Task: estimate the r2SCAN meta-GGA result for monoclinic SnIr₂Sr₂ (space group No. 15).
Answer: interband ε2 (0.5 eV) 27, interband ε2 (0.75 eV) 24, interband ε2 (1 eV) 22, interband ε2 (1.25 eV) 18, interband ε2 (1.5 eV) 17 and interband ε2 (2 eV) 16